First-principles data

r2SCAN+D3(BJ)-ATM run on K2P3 (Fddd), K-site Sr (8-fold site), site fraction 1/16 (remark: doubtful) finished: total magnetic moment per cell = 0.326 Bohr magnetons, highest spin moment of any atom = 0.019 Bohr magnetons
LDA run on Cs3FeBr5 (I4/mcm), Fe-site Ga, site fraction 1/4 finished: total magnetic moment per cell = 11.02 Bohr magnetons, highest spin moment of any atom = 3.301 Bohr magnetons
PBE0 run on HfZrGe2O8 (Pm), Ge-site Ga (site 2 of 2), site fraction 1/8 (remark: doubtful) finished: total magnetic moment per cell = 0.500 Bohr magnetons, highest spin moment of any atom = 0.080 Bohr magnetons
rVV10 run on Ca2HfThBr12 (Pmm2), neutral vacancy on the Br sublattice (site 3 of 8), 32-atom host supercell finished: total magnetic moment per cell = 1 Bohr magnetons, highest spin moment of any atom = 0.232 Bohr magnetons